Computed values

NbPt5Zn2 (I4/mmm), -3% biaxial strain in the (001) plane by r²SCAN → average DOS within approximately ±0.2 eV of the Fermi level 0.337 states/eV per atom, direction-averaged in-plane stress σip (positive for tension) -9.930 GPa
Mn2Fe3Pt2Ni (Pmm2) by r²SCAN (remark: not the ground state) → total magnetic moment per atom 2.34 μB/atom
WMoS3Te, sheet, +3.2% biaxial strain in its plane by GGA-PBEsol (remark: doubtful) → CBM depth below vacuum 4.78 eV
Ba2SnBi2 (Immm) by r²SCAN → enthalpy of formation -0.85 eV per atom
MgLaNO (Pca21) by GGA-PBEsol → harmonic mean of the directional hole effective masses 0.896 m_e, G_VRH 38.22 GPa, isotropic Young's modulus in the Voigt–Reuss–Hill (VRH) scheme 101.4 GPa, polycrystalline Poisson's ratio ν (Hill average) 0.326, polycrystalline P-wave velocity 5.345 km s⁻¹
SrPd2CdAl (I-4m2) by HSE → mean atomic volume 21.9 Å3/atom
orthorhombic bismuth triselenide (Pnma), +1.5% biaxial strain in (001), no Poisson relaxation by HSE → calculated electronic band gap 1.44 eV [expt.: unstrained Bi2Se3 (tetradymite type, R-3m): band gap = 0.28 eV]
MgVF6 (C2/m), C2/m ordered phase, 100% dissimilar pairs by GGA-PBEsol → mean atomic volume 13.7 Å3/atom